Simulation summary

Calculations on a Zn atom (bonded to 4 O at 1.86 to 2.08 Å) in amorphous InGaZnO4 of low density (4.75 g/cm³) (defect-free, quenched sample 6) with r2SCAN (remark: such values missed their lab check; a learned potential made the glass) yield a QCC C_Q for Zn-67 of -23.8 MHz and a quadrupolar asymmetry parameter ηQ of 0.47.